Within r2SCAN meta-GGA, Nb_Si in 4H-silicon carbide [P6_3mc, #186] (charge-state-specific ground-state geometry) (remark: not checked against measurements) is found to have an algebraically smallest eigenvalue of P_ij, the elastic dipole tensor, in the 0 charge state (positive if the crystal expands) of 7.0 eV, a P_2 (q = 0), elastic dipole tensor eigenvalue with P_1 ≤ P_2 ≤ P_3 (positive for expansion) of 13.0 eV and a highest principal component of the elastic dipole tensor, P_max (charge state 0, positive for expansion of the host) of 16.7 eV.
Within DD-r2SCAN, the N_O-Hf_Al associate in theta-aluminum oxide (charge-state-specific ground-state geometry) (remark: the supercell may bias an open shell's anisotropy; not checked against measurements) is found to have a min eig(P_ij), elastic dipole tensor, q = -1, E_F − E_VBM = 0 (positive for expansion) of 14.3 eV, an intermediate principal value of the elastic dipole tensor (positive = expansive) for charge state -1, Fermi level at the VBM of 20.8 eV and a P_1 in the -1 charge state for E_F = E_v (elastic dipole principal values ordered P_1 ≥ P_2 ≥ P_3, positive for dilatation of the crystal) of 22.6 eV.
The C_N-C_N associate in AlN (aluminum nitride) (charge-state-specific ground-state geometry) was studied in r2SCAN meta-GGA (remark: not checked against measurements), where its min eig(P_ij), elastic dipole tensor, q = -1, E_F − E_VBM = 0 (positive for expansion) equals -0.5 eV, its intermediate principal value of the elastic dipole tensor (positive = expansive) for charge state -1, Fermi level at the VBM equals 16.2 eV and its P_1 in the -1 charge state for E_F = E_v (elastic dipole principal values ordered P_1 ≥ P_2 ≥ P_3, positive for dilatation of the crystal) equals 16.4 eV.
Within HSE06 hybrid DFT, Pd on Si's site next to interstitial H in diamond cubic Si [Fd-3m] (in its lowest form at each charge) is found to have a min eig(P_ij), elastic dipole tensor, q = +1, E_F − E_VBM = 0 (positive for expansion) of -5.1 eV, an intermediate principal value of the elastic dipole tensor (positive = expansive) for charge state +1, Fermi level at the VBM of -5.1 eV and a P_1 in the +1 charge state for E_F = E_v (elastic dipole principal values ordered P_1 ≥ P_2 ≥ P_3, positive for dilatation of the crystal) of 11.8 eV.
Within DD-r2SCAN, the F_i-Be_Ga associate in GaN (gallium nitride) (charge-state-specific ground-state geometry) (remark: not checked against measurements) is found to have an algebraically smallest eigenvalue of P_ij, the elastic dipole tensor, in the 0 charge state (positive if the crystal expands) of -2.4 eV, a P_2 (q = 0), elastic dipole tensor eigenvalue with P_1 ≤ P_2 ≤ P_3 (positive for expansion) of -0.2 eV and a highest principal component of the elastic dipole tensor, P_max (charge state 0, positive for expansion of the host) of 14.8 eV.
Within HSE06 hybrid DFT, the Sc_Hf-N_O associate in HfO2 (hafnia) [Pca2_1, #29] (charge-state-specific ground-state geometry) (remark: the supercell may bias an open shell's anisotropy; not checked against measurements) is found to have a min eig(P_ij), elastic dipole tensor, q = +3, E_F − E_VBM = 0 (positive for expansion) of 2.9 eV, an intermediate principal value of the elastic dipole tensor (positive = expansive) for charge state +3, Fermi level at the VBM of 10.6 eV and a P_1 in the +3 charge state for E_F = E_v (elastic dipole principal values ordered P_1 ≥ P_2 ≥ P_3, positive for dilatation of the crystal) of 17.4 eV.